Simulation summary

Task: estimate the DFT-r2SCAN result for GdZr3N4 [Pm-3m].
Answer: incompressibility 233 GPa